With r2SCAN-D4, we obtain for Rh2(difluoroterephthalate)(fumarate)(dabco) at −1% strain a CF4 binding strength of 25.5 kJ/mol, a volumetric mass density of 1.13 g/cm³, a LCD of 7.18 Å and a PLD of 5.5 Å. With r2SCAN-D4, we obtain for Rh2(acetylenedicarboxylate)(acetylenedicarboxylate)(dabco) at −0.4% strain a CF4 binding strength of 21.9 kJ/mol, a volumetric mass density of 1.11 g/cm³, a LCD of 6.89 Å and a PLD of 5.8 Å. With PBE-D4, we obtain for Rh2(fumarate)(terephthalate)(dabco) a CF4 binding strength of 21.9 kJ/mol, a NF3 binding strength of 16.9 kJ/mol, a volumetric mass density of 1.03 g/cm³ and a PLD of 5.6 Å.